DFT results

formula  space group  case  theory  result
BaMgAg2Zn  Imm2  -  PET-MAD-S 1.6 (machine-learned potential)  lowest zone-centre optic mode frequency (negative when imaginary) 68.14 cm^-1
Hg2Cd3S4Se  R3m  +3% (0001) biaxial strain  DFT (r2SCAN)  lowest zone-centre optic mode frequency (negative when imaginary) 20.47 cm^-1
Au4Si  I-42m  -  SG4  lowest zone-centre optic mode frequency (negative when imaginary) 37.62 cm^-1
Be2C3  Pnnm  +3.6% uniaxial strain along [010]  DFT (r2SCAN)  lowest zone-centre optic mode frequency (negative when imaginary) 255.2 cm^-1; ε∞ (isotropic average) 6.918; directionally averaged long-wavelength refractive index 2.630
Sn3Pb2Si3  Amm2  at 3 GPa  DFT (r2SCAN)  lowest zone-centre optic mode frequency (negative when imaginary) 12.70 cm^-1
W2IrRu  I4/mmm  same cell size and shape as W2IrCo  hybrid DFT (HSE06)  lowest zone-centre optic mode frequency (negative when imaginary) 149.0 cm^-1
Al2In3Ga3N8  P3m1  -  PET-MAD-S 1.6 (machine-learned potential)  lowest zone-centre optic mode frequency (negative when imaginary) 47.59 cm^-1
SrSiF6 (strontium hexafluorosilicate)  R-3  same cell size and shape as CaSiF6  r²SCAN+D3(BJ)-ATM  lowest zone-centre optic mode frequency (negative when imaginary) 114.6 cm^-1; ε∞ (isotropic average) 1.996; directionally averaged long-wavelength refractive index 1.413; optical birefringence (extraordinary minus ordinary) -0.002
MgInNO  Pmc2_1  -  DFT (PBEsol)  lowest zone-centre optic mode frequency (negative when imaginary) 76.72 cm^-1
AlBr2I  P-1  P = 6 GPa  HSE06+D3  lowest zone-centre optic mode frequency (negative when imaginary) 59.95 cm^-1
RuNi8  I4/mmm  -  MACE-MPA-0 (machine-learned potential)  lowest zone-centre optic mode frequency (negative when imaginary) 152.7 cm^-1
AgRhS2  R-3m  -  DFT (PBEsol)  lowest zone-centre optic mode frequency (negative when imaginary) 67.96 cm^-1
ZnZr3  P-6m2  -  hybrid DFT (HSE06)  lowest zone-centre optic mode frequency (negative when imaginary) 51.01 cm^-1
TaRuP  F-43m  -  PET-OMat-S (machine-learned potential)  lowest zone-centre optic mode frequency (negative when imaginary) 210.8 cm^-1; mean phonon thermal conductivity κph at a temperature of 300 K 29.44 W/(m K); mean κ_lat of the monoisotopic crystal at T = 300 K 30.05 W/(m K)
Ba2MgCdZn2Se6  C2/m  -  DFT (PBEsol)  lowest zone-centre optic mode frequency (negative when imaginary) 37.60 cm^-1; ε∞ (isotropic average) 7.098; directionally averaged long-wavelength refractive index 2.664
TaP (tantalum phosphide)  I4_1md  -1.6% (001) biaxial strain  DFT (LDA)  lowest zone-centre optic mode frequency (negative when imaginary) 146.9 cm^-1